{"formula": "bilayer of α-In2Se3-type In2Te3 (fourfold side down) on α-In2Se3-type In2Te3 (fourfold side up) in AcBbA CbBaC stacking", "case": "sites lettered from the bottom, anions in capitals", "xc": "rev-vdW-DF2", "remark": "not checked against measurements; sensitive to the choice of valence shells", "energy relative to AcBbA BaAcB stacking [meV per unit cell]": -15.88, "vdW gap d_vdW (atomic plane to atomic plane) [angstrom]": 3.136}